Within r²SCAN, Bi2 Ca1 Mg5 N2 [I4/mmm, No. 139] is found to have an orientationally averaged effective hole mass (harmonic average) of 0.133 m_e, a polycrystalline shear modulus in the Voigt-Reuss-Hill approximation of 60.17 GPa, a Hill Young's modulus EH of 143.2 GPa, an ω_max(Γ) of the simulation cell of 460.6 cm⁻¹, a Poisson's ratio from the Hill-averaged bulk and shear moduli of 0.190 and an isotropic aggregate VP of 5.291 km/s.
In3 Ni3 Rh3 Sc1 Y2 [Imm2, No. 44] (+0.5% biaxial strain in the (010) plane) was studied in PET-OMAD-S (machine-learned potential), where its strain energy Es equals 0.495 meV atom⁻¹ and its mean in-plane stress (negative in compression) equals 0.934 GPa.
Within r²SCAN, ordered MgS₀.₈Te₀.₂ [I4̄m2, No. 119] is found to have an orientationally averaged effective hole mass (harmonic average) of 0.631 m_e, a polycrystalline shear modulus in the Voigt-Reuss-Hill approximation of 18.73 GPa, a Hill Young's modulus EH of 50.37 GPa, a C11 of 87.80 GPa and a C12 of 30.59 GPa.
Ca1 I4 Tl2 [C2/m, No. 12] was studied in MACE-MPA-0 (machine-learned potential) (remark: doubtful: it relaxed to a cell whose proportions differ from the given one's by over 8%), where its lowest zone-center optical phonon frequency (negative if imaginary) equals 16.03 cm⁻¹.